Calculated properties

r2SCAN+rVV10 predicts that CaNi2P2 (I4/mmm) has a bulk modulus of 130 GPa.
r2SCAN+rVV10 predicts that Cu2GeTe3 (Imm2) has a net magnetic moment of 0.00 μB/atom.
r2SCAN gives the (100) surface of Cs2HfO3 (Cmcm) a surface energy of 0.34 J/m2.
r2SCAN gives ZrOsSi (Pnma) a net magnetic moment of 0.00 μB/atom.